{"compound": "SrZn2Ge2", "space_group": "I4/mmm", "system": "+1% biaxial strain in the (001) plane", "method": "r2SCAN", "density of states within about 0.2 eV of the Fermi energy [states/eV per atom]": 0.174, "energy relative to the unstrained structure [meV per atom]": 1.249, "⟨σ∥⟩ (tension positive) [GPa]": 1.090}
{"compound": "LuSc₅Ta₂O₁₄", "space_group": "#5", "system": "+1.2% biaxial strain parallel to (001)", "method": "PBEsol", "unit-cell parameter a [Å]": 10.13, "lattice parameter b [Å]": 7.224, "cell length c [Å]": 7.093, "calculated density [g/cm3]": 6.307, "mean nearest-neighbor separation [Å]": 2.024, "minimum first-shell coordination distance d_min of O [Å]": 1.901}
{"compound": "NiCoF₂Cl₂", "space_group": "#65", "method": "PBE", "theoretical band gap Eg [eV]": 0.24}
{"compound": "K₂Br₃", "space_group": "#167", "system": "under 4 GPa", "method": "PBEsol", "unit-cell parameter a [Å]": 8.331, "cell length c [Å]": 13.96, "calculated density [g/cm3]": 3.774, "mean nearest-neighbor separation [Å]": 3.034, "minimum first-shell coordination distance d_min of Br [Å]": 3.038, "longest Br bond length in the first coordination shell [Å]": 3.059}
{"compound": "HfCr₃N₄", "space_group": "#221", "method": "r2SCAN", "remark": "not the ground state", "average volume per atom [Å^3/atom]": 9.9}
{"compound": "Mg₄TeO₇", "space_group": "#216", "method": "PBEsol", "remark": "doubtful", "directionally averaged hole effective mass (harmonic mean) [m_e]": 2.128}
{"compound": "InGaAlN₃", "space_group": "#9", "method": "PBE", "theoretical band gap Eg [eV]": 1.59}
{"compound": "CdPbTe₂", "space_group": "#156", "method": "LDA", "remark": "doubtful", "directionally averaged hole effective mass (harmonic mean) [m_e]": 0.438}